First-principles data

r2SCAN on HSE06 geometries gives the (Sn(In) + C(O)) complex in bixbyite In2O3 (space group #206) (charge 0, spin 1/2, on the In site with 6 O at a mean 2.18 Å, about C1 symmetry, nucleus: C with 1 Sn at 2.12 Å and 3 In at 2.15 to 2.40 Å, part of the defect and with the most spin) a Voronoi spin population of the atom of 0.705 electrons. DD-PBE0 on HSE06 geometries gives C on Si's site next to P on Si's site in 4H-SiC (space group P63mc) (4H polytype, charge 0, spin 1/2, on the quasi-cubic site of Si and the quasi-cubic site of Si, about C1 symmetry, nucleus: Si with 4 C at 1.88 to 1.89 Å, 2.67 Å from the atom with the most spin) (remark: this charge is never the stable one) a Voronoi spin population of the atom of 0.039 electrons. PBEsol on HSE06 geometries predicts that Au on Si's site next to Ga on Si's site in diamond cubic Si (space group Fd-3m) (charge -1, spin 1/2, about Cs symmetry, nucleus: Au with 3 Si at 2.36 to 2.39 Å and 1 Ga at 2.65 Å, part of the defect, 2.39 Å from the atom with the most spin) has a Voronoi spin population of the atom of 0.152 electrons. r2SCAN on HSE06 geometries gives the (N(O) + Mg(Hf)) complex in m-HfO2 (charge 0, spin 1/2, on the O site with 3 Hf at a mean 2.08 Å, about C1 symmetry, nucleus: Hf with 7 O at 2.05 to 2.25 Å, 3.02 Å from the atom with the most spin) a Voronoi spin population of the atom of 0.007 electrons. PBEsol on HSE06 geometries gives the (Zn(Ga) + Ga(As)) complex in zinc-blende GaAs (space group #216) (charge 0, spin 1/2, about Cs symmetry, nucleus: Ga with 3 Ga at 2.40 to 2.50 Å, part of the defect and with the most spin) (remark: probably depends on the cell's size) a Voronoi spin population of the atom of 0.167 electrons. PBEsol on HSE06 geometries predicts that the (Ti(Zr) + Si(Zr)) complex in m-ZrO2 (charge +1, spin 1/2, about C1 symmetry, nucleus: Si with 4 O at 1.64 to 1.68 Å, part of the defect, 2.83 Å from the atom with the most spin) (remark: a lower, rearranged state exists) has a Voronoi spin population of the atom of -0.002 electrons. PBEsol on HSE06 geometries gives the (V(O) + Sr(La)) complex in hexagonal La2O3 (charge 0, spin 1/2, on the O site with 6 La at a mean 2.73 Å, about Cs symmetry, nucleus: La with 6 O at 2.30 to 2.72 Å, with the most spin) a Voronoi spin population of the atom of 0.130 electrons. hybrid DFT (HSE06) predicts that Hg(Si) in zinc-blende SiGe (an ordered alloy, charge +1, spin 3/2, about Td symmetry, nucleus: Ge with 4 Si at 2.40 Å, 6.08 Å from the atom with the most spin, mean of 12 alike) (remark: the ground state is unsure; probably depends on the cell's size; sensitive to the k-mesh) has a Voronoi spin population of the atom of 0.034 electrons, a s-projected spin magnetization within the atom's PAW sphere of 0.002 electrons, a site-projected net spin of p character (PAW sphere) of 0.021 electrons and a d-projected spin magnetization within the atom's PAW sphere of 0.001 electrons. PBEsol on HSE06 geometries predicts that Zn(Sn) in rutile SnO2 (space group #136) (charge -1, spin 1/2, about Cs symmetry, nucleus: Sn with 6 O at 2.00 to 2.13 Å, 2.13 Å from the atom with the most spin) has a Voronoi spin population of the atom of -0.005 electrons. DD-PBE0 on HSE06 geometries predicts that Sc on Hf's site next to Ti on Hf's site in HfZrO4 (space group Pc) (polar orthorhombic phase, Hf and Zr in alternate (001) planes, charge 0, spin 1/2, about C1 symmetry, nucleus: Zr with 7 O at 2.03 to 2.26 Å, 3.16 Å from the atom with the most spin) (remark: a lower, rearranged state exists) has a Voronoi spin population of the atom of -0.004 electrons. r2SCAN on HSE06 geometries predicts that the (V(P) + Se(P)) complex in zinc-blende InP (charge +1, spin 1/2, about C1 symmetry, nucleus: P with 4 In at 2.55 to 2.56 Å, 2.55 Å from the atom with the most spin) (remark: this charge is never the stable one) has a Voronoi spin population of the atom of 0.074 electrons. r2SCAN on HSE06 geometries gives W on Ti's site in rutile TiO2 (space group P42/mnm) (charge 0, spin 1, about Cs symmetry, nucleus: Ti with 6 O at 1.93 to 2.00 Å, 3.56 Å from the atom with the most spin) a Voronoi spin population of the atom of 0.071 electrons. PBEsol on HSE06 geometries gives the (Ti(Mg) + F(O)) complex in rock-salt MgO (charge 0, spin 3/2, about Cs symmetry, nucleus: F with 3 Mg at 2.00 to 2.04 Å and 1 Ti at 2.28 Å, part of the defect, 2.28 Å from the atom with the most spin) a Voronoi spin population of the atom of 0.110 electrons. DD-PBE0 on HSE06 geometries gives W(Ge) in diamond-cubic Ge (at the measured lattice, charge -1, spin 1/2, about D2d symmetry, nucleus: Ge with 4 Ge at 2.44 to 2.46 Å, 4.01 Å from the atom with the most spin, mean of 8 alike) a Voronoi spin population of the atom of 0.003 electrons. DD-PBE0 on HSE06 geometries predicts that Pt(Al) in 2H-AlN (charge 0, spin 3/2, about C3v symmetry, nucleus: Pt with 4 N at 2.09 to 2.10 Å, part of the defect and with the most spin) has a Voronoi spin population of the atom of 1.519 electrons. hybrid DFT (HSE06) predicts that Pd(Ga) in alpha-GaN (charge -1, spin 1, about Cs symmetry, nucleus: Pd with 4 N at 2.14 to 2.16 Å, part of the defect and with the most spin) has a Voronoi spin population of the atom of 1.206 electrons, a s-projected spin magnetization within the atom's PAW sphere of -0.001 electrons, a site-projected net spin of p character (PAW sphere) of 0.030 electrons, a d-projected spin magnetization within the atom's PAW sphere of 1.065 electrons and a f component of the site's PAW-sphere spin magnetisation of 0.001 electrons. DD-PBE0 on HSE06 geometries predicts that S on P's site next to a vacancy of Ga in zinc-blende GaP (space group F-43m) (charge 0, spin 1, about C3v symmetry, nucleus: P with 4 Ga at 2.36 to 2.38 Å, 3.93 Å from the atom with the most spin, mean of 6 alike) has a Voronoi spin population of the atom of 0.041 electrons.